DFT results

1. Ga3In2Y3O12 garnet: r2SCAN shifted to the HSE06 gap long-wavelength index of refraction 1.90, ε∞ 3.61, n(589 nm) 1.93, Abbe number 42, E_onset (direct absorption, α = 1/μm) 4.94 eV, calculated energy difference ΔE (absorption onset minus band gap) 0.38 eV
2. CaFe2O4-type La2BaO4: r2SCAN shifted to the HSE06 gap long-wavelength index of refraction 2.00, ε∞ 3.99, n(589 nm) 2.04, long-wavelength Δn 0.028, birefringence at a wavelength of 589 nm 0.031, Abbe number 35
3. ordered Ga1.5Al0.5Br3 (Cmc21, orthorhombic): r2SCAN+rVV10 shifted to the HSE06 gap long-wavelength index of refraction 2.06, ε∞ 4.26, n(589 nm) 2.16, long-wavelength Δn 0.033, birefringence at a wavelength of 589 nm 0.045, Abbe number 15
4. NpK3Sb2Se6 (C2/m, monoclinic): r2SCAN+rVV10 shifted to the HSE06 gap long-wavelength index of refraction 2.73, ε∞ 7.46, n(589 nm) 3.06, long-wavelength Δn 0.275, birefringence at a wavelength of 589 nm 0.431, E_onset (direct absorption, α = 1/μm) 2.37 eV
5. Rb3TcO3 (Cmcm): r2SCAN shifted to the HSE06 gap long-wavelength index of refraction 1.83, ε∞ 3.36, n(589 nm) 1.90, long-wavelength Δn 0.076, birefringence at a wavelength of 589 nm 0.119, Abbe number 17
6. AuCoNa2H6 (P-3m1, trigonal): r2SCAN shifted to the HSE06 gap long-wavelength index of refraction 2.13, ε∞ 4.55, n(589 nm) 2.29, long-wavelength Δn 0.598, birefringence at a wavelength of 589 nm 0.794, E_onset (direct absorption, α = 1/μm) 2.73 eV
7. Zn2PbRb3F9 (P-3m1, trigonal): r2SCAN shifted to the HSE06 gap + SOC long-wavelength index of refraction 1.59, ε∞ 2.53, n(589 nm) 1.61, long-wavelength Δn 0.007, birefringence at a wavelength of 589 nm 0.006, Abbe number 43
8. Mn6O11F (Cm): r2SCAN+U shifted to the HSE06 gap long-wavelength index of refraction 2.93, ε∞ 8.59, n(589 nm) 2.81, long-wavelength Δn 0.271, birefringence at a wavelength of 589 nm 0.682, E_onset (direct absorption, α = 1/μm) 1.36 eV